CuGe2PtSr (I-4m2) / DFT (PBEsol) / ρ0λ along c 12.69 10⁻¹⁶ Ω m²
NbTa2W3 (P-3m1) / DFT (r2SCAN) / ρ0λ along c 7.032 10⁻¹⁶ Ω m²
Ti2AgAl3 (P3m1) / DFT (r2SCAN) / ρ0λ along c 19.51 10⁻¹⁶ Ω m²
SiTa3 (I4/mmm) / DFT (r2SCAN) / ρ0λ along c 14.81 10⁻¹⁶ Ω m²
CaCuSn (P4/nmm) / DFT (PBEsol) / ρ0λ along c 51.90 10⁻¹⁶ Ω m²
Cu2Ga2MgY (P-3m1), in the MgYIr2Ga2 lattice / DFT (r2SCAN) / ρ0λ along c 10.29 10⁻¹⁶ Ω m²
MoSi2Ti3 (P4/mmm) / DFT (r2SCAN) / ρ0λ along c 17.27 10⁻¹⁶ Ω m²
CCuS2W2 (P3m1), in the Nb2CuCS2 lattice / DFT (PBEsol) / ρ0λ along c 98.20 10⁻¹⁶ Ω m²
CuPtSrZn (R3m) / DFT (r2SCAN) / ρ0λ along c 40.85 10⁻¹⁶ Ω m²
Hf2SnAs3 (P-4m2) / DFT (r2SCAN) / ρ0λ along c 40.76 10⁻¹⁶ Ω m²
As2AuBa2Ni (P-6m2) / DFT (r2SCAN) (remark: doubtful: two programs disagree under PBEsol) / ρ0λ along c 8093 10⁻¹⁶ Ω m²
AgAlY (P-6m2) / DFT (r2SCAN) / ρ0λ along c 18.22 10⁻¹⁶ Ω m²